CoPt3O6 (Cmmm) was studied in r2SCANh (remark: not the ground state), where its volume equals 11.0 Å³/atom.

Within HSE06+BSE, Rb2AsOF5 (I4mm, #107) (under biaxial strain of -0.5% in the (110) plane) is found to have a binding energy of the lowest direct exciton of 2.916 eV.

Within DFT-PBEsol, Na5BrI4 (I4/mmm) is found to have a hole mass (harmonic mean over directions) of 0.910 m_e, a shear modulus (Hill average) of 9.56 GPa, a Young's modulus (Hill average) of 24.28 GPa, an elastic constant C11 of 29.60 GPa and an elastic constant C12 of 15.10 GPa.

Within SCAN, MnP-type WP (Pnma, #62) (under biaxial strain of +3% in the (001) plane) is found to have a density of states within about 0.2 eV of the Fermi level of 0.422 states/eV per atom.

Cs3SO4Cl (P-43m, #215) was studied in MS2, where its energy of formation equals -1.89 eV/atom.

Within DFT-HSE06, ScRhIn5 (P4/mmm) is found to have a density of states within about 0.2 eV of the Fermi level of 0.279 states/eV per atom.

Sn2Ge2SeTe3 (R3m, #160) was studied in DFT-HSE06, where its mean electron mass equals 0.23 m_e.

Na3Li3TePo2 (Imm2, #44) (+2.25% axial strain along [001] at fixed cross-section) was studied in DFT-PBEsol, where its calculated smallest direct gap equals 1.672 eV.

SrMgGa4 (P6/mmm) was studied in DFT-r2SCAN, where its resistivity times mean free path, ρλ (along c) equals 16.39 10⁻¹⁶ Ω m².

Within DFT-PBEsol, RbK2InCl4 (P2/m, #10) (under biaxial strain of +0.75% in the (001) plane) is found to have a volume of 31.9 Å³/atom.

Within DFT-PBEsol, ScIr3 (Pm-3m, #221) (with the lattice vectors of VIr3) is found to have a density of states within about 0.2 eV of the Fermi level of 0.935 states/eV per atom and a mean Fermi velocity of 4.433 10⁵ m/s.

Mo2RuNi (I4/mmm, #139) was studied in DFT-PBEsol, where its lowest optical phonon at the zone centre (negative if imaginary) equals 169.9 cm⁻¹, its resistivity from phonons at 300 K (in the basal plane) equals 8.666 μΩ cm, its resistivity from phonons at 300 K (along c) equals 11.16 μΩ cm, its electron-phonon coupling constant λ equals 0.418 and its electrons' mean free path at 300 K equals 9.384 nm.

BeCN2 (I-42d, #122) (under an applied pressure of 12 GPa) was studied in DFT-r2SCAN, where its change in volume equals -10.72 %.

Mg2CoZn2Hg (C2/m, #12) was studied in vdW-DF3-opt2, where its volume equals 16.3 Å³/atom.

Within MACE-MPA-0 (machine-learned potential), Zr2N2O (C2/m) is found to have a volume of 14.2 Å³/atom.

cassiterite (SnO2) (under biaxial strain of +3% in the (100) plane) was studied in PET-OMAD-S+D3(BJ) (machine-learned potential), where its energy relative to the unstrained cell equals 16.18 meV/atom and its mean in-plane stress, positive in tension equals 7.215 GPa.

Within DFT-HSE06, KScSe2 (R-3m, #166) (with the lattice vectors of KScS2) is found to have a calculated band gap of 1.97 eV.

Within DFT-r2SCAN, CdY2Ag (P4/mmm, #123) (under biaxial strain of +1.2% in the (001) plane) is found to have a volume of 25.2 Å³/atom.

Within DFT-HSE06, 2H delafossite CuAlO2 (under an applied pressure of 8 GPa) is found to have a calculated band gap of 3.70 eV.

Within MS2, RuNi3Si2 (P4mm, #99) is found to have a density of states within about 0.2 eV of the Fermi level of 0.570 states/eV per atom.

Hf3S5Se (R3, #146) was studied in r2SCAN+D3(BJ), where its mean electron mass equals 0.60 m_e.

Y2AuCu (P4/mmm, #123) was studied in DFT-HSE06, where its volume equals 22.4 Å³/atom.

Within DFT-r2SCAN, BaCdOS (P63mc, #186) is found to have a lowest optical phonon at the zone centre (negative if imaginary) of 46.86 cm⁻¹, a mean electronic relative permittivity of 4.566, a long-wavelength refractive index (mean over directions) of 2.137 and a birefringence (extraordinary less ordinary index) of -0.176.

Ac2Lu2Te5S (Cm) (-0.8% biaxial strain in the (010) plane) was studied in DFT-HSE06, where its volume equals 32.5 Å³/atom.